* S on O's site near the interface of amorphous Al2O3 on monolayer MoS2, 3.6 Å into the amorphous Al2O3 from interface 1, at a site bonded to 3 Al: HSE06+D3(BJ) (remark: one site in one model) net spin magnetic moment in charge state +2 0.00 μB, closest-neighbor bond length of the S atom, to O, charge state +2 1.794 Å, Q(S) from IAO analysis, charge state +2 0.11 e
* amorphous indium-gallium oxide (2:1 In:Ga), In atom (bonded to 6 O at 2.03 to 2.54 Å), defect-free, quenched sample 7: DFT (r2SCAN) (remark: such values missed their lab check, which had only other elements; a learned potential made the glass) ¹¹⁵In NMR quadrupolar coupling parameter C_Q -351 MHz, ηQ 0.70
* the aqueous cleavage of the Ge-Si bond of GeH3-SiH3 (a cluster model of SiGe) by water (helped by H3PO4), 3 further explicit waters, etchant at 1 mol/L, direct path with no adduct: ωB97M-V/C-PCM//B3LYP-D4 (remark: this method missed its lab check; ωB97M-V's barriers for Ge and SiGe are far above those from measured etch rates) Gibbs energy of activation at 25 °C taken as the largest increase from the reactants or any preceding minimum 203.8 kJ/mol, log10(k_Eyring/s⁻¹) per bond at 25 °C with 1 mol/L etchant -22.9
* OH-terminated α-cristobalite SiO₂(101) with 4.9 single Si-OH groups per nm², gain peak (mostly the O-H stretch of hydrogen-bonded OH bonded to Si) in the infrared difference spectrum (after less before, reacting groups only, field normal to the surface, 20 cm-1 line width) of the step Hf-O-H* + Hf(NMe2)4 → Hf-O-Hf(NMe2)3* + HNMe2 (earlier: HfCl4 binds at O-H and loses Cl as HCl, then H2O replaces the grafted group's Cl with OH, releasing HCl (three times)), 1.6 nm² cell: r2SCAN+rVV10 (remark: such values missed their lab check in r2SCAN+rVV10; the product may have lower forms) harmonic frequency 2211 1/cm
* wurtzite-structure GaN containing 8.33 at.% strontium and 8.33 at.% hafnium relative to total cations, stress-free, one quasi-random Ga40Sr4Hf4N48 cell, uniform polarization reversal through the layered hexagonal structure: DFT (r2SCAN) (remark: not checked against measurements) polarisation switching barrier 390.6 meV per formula unit, energy of the switched state relative to the initial state, with the dopant sites unchanged 20.1 meV per formula unit, spontaneous polarization Ps (half the switched charge along c) 122.7 μC cm⁻²
* RuF5 adsorbed on Ru/Si-terminated CsCl-type RuSi(110) precovered with 3.1 N(CH3)2 per nm², 0.97 nm² cell: rev-vdW-DF2 (remark: this method missed its lab check on clean surfaces; an adsorbed state may be short-lived) chemisorption or physisorption energy (negative if bound) -4.38 eV
* zircon (ZrSiO₄), Ti_Si center, in the growth that favours it most, with chemical potentials relative to the elements of -7.8 eV for Ti and -7.11 eV for Si: r2SCAN with HSE06 band edges (remark: not checked against measurements) energy of formation for net charge +2 with the electron chemical potential at the VBM 0.63 eV, energy of formation for net charge 0 with the electron chemical potential at the VBM 0.84 eV, energy of formation for net charge -1 with the electron chemical potential at the VBM 6.41 eV, energy of formation for net charge -2 with the electron chemical potential at the VBM 13.06 eV, defect formation energy E^f for a mid-gap Fermi level 0.84 eV
* gas-phase dissociative electron attachment e⁻ + SiMe3(hfac) → SiMe2(hfac) + CH3⁻, hfac: hexafluoroacetylacetonato: PBE0-D3(BJ)//ωB97X-D3(BJ) (remark: not checked against measurements) thermochemical threshold Eth(0 K) 1.44 eV
* interstitial H near the interface of GeO2 on Ge(001), 2.5 Å into the Ge from interface 2, bonded to 1 O at charge +1, bonded to 1 Ge at charge -1, Fermi level at the VBM of Ge, against H2 molecules: DFT (r2SCAN) (remark: one site in one model; includes a wider rearrangement of the stack; not converged with the cell's size; its depth differs with its charge; not checked against measurements) formation energy (q = +1) 1.16 eV
* bare Ta(110), reaction Cl* + AlMe2* → AlMe2Cl (ligand's removal by a reducing agent's fragment; following AlMe2Cl → AlMe2* + Cl*; the grafted Al is bonded to four Ta of the surface), 1.23 nm² cell: rev-vdW-DF2//r2SCAN+rVV10 (remark: not checked against measurements; the starting surface has a lower form) reaction energy to the separated products 2.73 eV
* Nb₃Al in #223, freestanding (100) thin film (t = 0.46 nm), 3 atomic layers, both faces Al/Nb-terminated, 300 K, current along the less conductive in-plane <100> axis: RPBE on rescaled r2SCAN geometries (remark: not checked against measurements; functionals differ widely on its moments) ballistic conductance per unit width for a Fermi level shift of -0.2 eV 2.87 G₀/nm, ballistic conductance per unit width for a Fermi level shift of -0.1 eV 3.79 G₀/nm, ballistic conductance per unit width for a Fermi level shift of +0.1 eV 4.36 G₀/nm, ballistic conductance per unit width for a Fermi level shift of +0.2 eV 3.96 G₀/nm
* product-complex minimum on the gas-phase potential energy surface for the protolysis NbF₅ + HBr → NbBrF₄ + HF, singlet: PBE0-D3(BJ)//ωB97X-D3(BJ) (remark: not checked against measurements) ΔH_298 with respect to the isolated reactants 1.0 kJ/mol
* 4H-SiC, substitutional vanadium on the silicon site next to substitutional magnesium on the silicon site, 4H polytype, charge -1, on the Si site with 4 C at 1.88 to 1.89 Å and the Si site with 4 C at 1.89 to 1.90 Å, atom: C with 1 V at 1.82 Å, 2 Si at 1.86 Å and 1 Mg at 2.14 Å, 1.8 Å from the defect: PBEsol ΔSCF on r2SCAN geometries (remark: such values missed their lab check) ΔEB(C 1s) relative to the same site in the perfect lattice -0.88 eV, C 1s core-level binding energy shift relative to the average over C sites in the perfect crystal -0.90 eV
* amorphous gallium-zinc oxide (5:1 Ga:Zn), Ga atom (bonded to 4 O; 3.37 Å from the defect) at an O vacancy holding one H (charge +1; as H on metal; the missing O was bonded to 2 Ga and 1 Zn; nearest metals Ga at 1.8 Å, Ga at 2.2 Å, Zn at 2.4 Å, Ga at 2.9 Å and Ga at 3.1 Å): DFT (r2SCAN) (remark: such values missed their lab check; a learned potential made the glass) NQCC C_Q for Ga-71 -23.2 MHz, ηQ 0.66
* SiBCN (amorphous, 8 at% H, model formula Si₂₈B₂₄N₅₄C₈H₁₀), reaction B-N + HBr → B-Br + H-N of one molecule with one B-N bond, at one 1.46 Å bond picked for a low transition state, with the attacked B bonded to 2 N and 1 C, and the leaving N to 1 B and 2 Si at angles of 109° and 114° to the bond: rev-vdW-DF2 on r2SCAN+rVV10 geometries (remark: the same calculation in r2SCAN+rVV10 missed its lab check on reaction energies; the glass is a bond-switching model; this glass's gap and easiest reactions may be those of defects; the molecule falls apart with no barrier; the attacked bond doesn't fully break) ΔEr with respect to the isolated gas molecule and the empty glass host (exothermic if < 0) -1.14 eV
* hydroxylated rutile SnO2(110), with 4.7 terminal OH and 4.7 bridging OH per nm², ordered monolayer of the aminosilane C8H21NSi (O-H* + R-SiMe2(NMe2) → O-SiMe2R* + HNMe2, R = butyl), 2.33 molecules per nm², 1 per cell: rev-vdW-DF2 (remark: this kind of calculation missed its lab check; sensitive to the slab's thickness; such tilts were far too large) chain tilt angle from the surface normal 40 degrees
* Ni in #225, densely packed step exposing a triangular microfacet (step B) on the (111) facet, unreconstructed, one layer high, from the vicinal (553) surface with terraces 9.2 Å wide, for the Ni atom with 7 neighbours within 2.94 Å: DFT-PBEsol outward relaxation perpendicular to the vicinal surface relative to the bulk-terminated position -0.10 Å, mean bond-length relaxation (d − d_bulk)/d_bulk -1.9 %, centroid of the occupied d-projected DOS with respect to EF -1.69 eV, local magnetic moment 0.74 μB
* AlN in #186, cleavage fracture along a (10-10) sheet of Ni_i defects, wurtzite structure, 1.62 Ni per nm² or 1 per 4 primitive cells of the plane, neutral cell, cut between atomic planes 1.79 Å apart, with Al and N outermost on both sides: r2SCAN+rVV10 on r2SCAN geometries (remark: not checked against measurements; may be of another magnetic state; may depend on the slab's thickness) change in relaxed work of separation per Ni atom (bulk-to-surface segregation energy, negative if embrittling) -3.12 eV, relative change in relaxed cleavage energy compared with the pristine crystal -15.5 %, relaxed cleavage energy (sum over both faces) 4.43 J m-2
* F on O's site in amorphous In-Zn oxide (In:Zn = 1:5): HISS (remark: a learned potential made the glass; not checked against measurements; the sites that gave a value needn't be typical; some of the neutral vacancies are shallow in r2SCAN, and may ionise in a larger cell) standard deviation over sites of the Fermi level, counted upwards from the conduction band minimum, at which the ion takes two electrons and parts into a neutral O vacancy and a distant ion (charge +1) 0.38 eV
* clean anatase-TiO₂(101) slab, C atom (bonded to 3 H and O) of intact adsorbed SiMe3(OMe), coverage 0.86 per nm²: PBEsol ΔSCF on r2SCAN+rVV10 geometries (remark: its lab check passed, but had no case like this) binding energy Eb of the carbon 1s level with respect to the vacuum level of the surface without adsorbates (calibrated to one measured line) 291.85 eV
* polar orthorhombic (Pca21) Hf₀.₅Zr₀.₅O₂ with Gd on 6.25% of the cation sites and compensating vacancies on 1.56% of the O sites, (001) film at +2% biaxial strain, one quasi-random Hf15Zr15Gd2O63 cell, uniform polarization reversal with the polar and spacer layers swapping roles: r2SCAN+rVV10 (remark: not checked against measurements; the path passes a structure below both polar states; probably an upper bound) polarisation switching barrier 19.7 meV per formula unit
* zincblende SiGe in #216, Au_Si center, an ordered alloy, charge +1, spin 1, about C1 symmetry, nucleus: Si with 4 Ge at 2.38 to 2.40 Å, 3.99 Å from the atom with the most spin: hybrid DFT (HSE06) (remark: the ground state is unsure; the isotropic part lacks core polarization) isotropic hyperfine interaction with the ²⁹Si nucleus -4.25 MHz, ²⁹Si dipolar hyperfine coupling T (A∥ = a_iso + 2T) -2.34 MHz
* GaAl3P4 in P-43m, Ru on Ga's site, an ordered alloy: DD-RSH-CAM (remark: less sure for a partly filled d or f shell; a charge may not be stable) E(2-/-) - E_VBM 2.19 eV, E_CBM - E(2-/-) 0.27 eV
* added oxygen atom in amorphous TiB₂, mean over cells: DFT (r2SCAN) (remark: not checked against measurements; the glass itself settled at a site, which makes this unsure; a most stable site has a host atom moved to another place, and a lower one may have been missed; a learned potential made the glass) zero-point correction to the solution energy at the most stable site (from triplet O2 gas) 0.05 eV